- 6-layer stack of BN in Ab Bc Ca Ab Ca Bc stacking, stacking sequence read from the bottom up, capital letters denote anions: optB86b-vdW (remark: not checked against measurements) valence band maximum with respect to the top-surface vacuum level -5.862 eV, CBM vs. vacuum (top surface) -1.904 eV